First-principles data

Q: What does a collision-limit estimate on CCSD(T)//PBE0-D3(BJ) give for the gas-phase reaction ScCp2F → ScCp2 + F (remark: not checked against measurements)?
A: The log10(k∞,max/s⁻¹) at 200 °C is -52.3, the log10(k∞,max/s⁻¹) at 300 °C is -40.2 and the log10(k∞,max/s⁻¹) at 400 °C is -31.7.

Task: estimate the a collision-limit estimate on ωB97M-V//PBE0-D3(BJ) result for the gas-phase reaction W(OH)6 → W(OH)5 + OH (remark: not checked against measurements).
Answer: log10(k∞,max/s⁻¹) at 200 °C -15.3, log10(k∞,max/s⁻¹) at 300 °C -9.4 and log10(k∞,max/s⁻¹) at 400 °C -5.3

Q: What does a collision-limit estimate on PBE0-D3(BJ) give for the gas-phase reaction Hf(SiH3)Cl3 → HfCl3 + SiH3 (remark: not checked against measurements)?
A: The log10(k∞,max/s⁻¹) at 200 °C is -9.7, the log10(k∞,max/s⁻¹) at 300 °C is -4.9 and the log10(k∞,max/s⁻¹) at 400 °C is -1.5.

Task: estimate the a collision-limit estimate on ωB97M(2)//PBE0-D3(BJ) result for the gas-phase reaction AlMe2(CH2Ph) → AlMe2 + CH2Ph (remark: not checked against measurements).
Answer: log10(k∞,max/s⁻¹) at 200 °C -14.5, log10(k∞,max/s⁻¹) at 300 °C -8.6 and log10(k∞,max/s⁻¹) at 400 °C -4.4